* Ga2Nb (#139), at a pressure of 9 GPa: PBEsol density of states within about 0.2 eV of the Fermi level 0.790 states/eV per atom, mean Fermi velocity 4.108 10⁵ m/s
* In4S3Se3 (#155), (10-10) biaxial strain, ε = -2.4%: PBE lattice constant c 17.95 Å, density 5.417 g/cm³, mean distance to the nearest neighbour 2.630 Å, shortest distance from Se to its first shell of neighbours 2.656 Å, longest distance from Se to its first shell of neighbours 2.881 Å, strain normal to the (10-10) plane 2.744 %
* TiMoN2 (Cc), +1.5% biaxial strain in the (100) plane, other dimensions held: r²SCAN theoretical band gap 0.00 eV
* Sr2SbVO6 (#123): PBEsol density of states within about 0.2 eV of the Fermi level 0.242 states/eV per atom, spin polarisation near the Fermi level 69.81 %, largest spin moment on one atom 1.398 μB
* Mg2PbI6 (#160), -2.4% [0001] uniaxial strain, lateral dimensions fixed: PBE+D3(BJ) mean distance to the nearest neighbour 3.020 Å, shortest distance from I to its first shell of neighbours 2.933 Å, longest distance from I to its first shell of neighbours 3.192 Å
* CoAg (P-3m1): MACE-MPA-0 (machine-learned potential) formation energy 0.28 eV/atom
* MgZn4O5 (Cm): AM05 hole mass (harmonic mean over directions) 0.562 m_e
* Al4GaInN6 (#8): SevenNet-l3i5 (machine-learned potential) shear modulus (Hill average) 93.99 GPa, Young's modulus (Hill average) 239.6 GPa, Poisson's ratio (Hill average) 0.275, Vickers hardness (empirical estimate) 14.19 GPa, longitudinal speed of sound in a polycrystal 8.214 km/s, transverse speed of sound in a polycrystal 4.578 km/s